Formula & Symmetry & System & Method & Remark & E$_{seg}$ per Ta atom (bulk → relaxed cleavage surface, negative values weaken cohesion) [eV] & Relaxed (W$_{sep}$ − W$_{sep}$,pure)/W$_{sep}$,pure [%] \\
\hline
cubic iridium & #225 & (111) cleavage through a layer of substitutional Ta on Ir sites, 3.91 Ta atoms/nm² (1 per 4 primitive surface cells), charge-neutral supercell, cleaved between atomic layers 2.22 Å apart & r2SCAN & this method missed its lab check & 0.36 & 4.4 \\